(110) surface of germanium with one H atop every top-layer Ge atom, etch step (*Ge)(*GeH)GeI2 + I(g) → (*GeH)GeI3 + *Ge• (I• breaking the Ge-Ge back bond; once the site has reacted with 1 HI), A = 1.36 nm² per surface cell by r2SCAN+rVV10 → d(Ge–I) of the new bond in the product 2.56 angstrom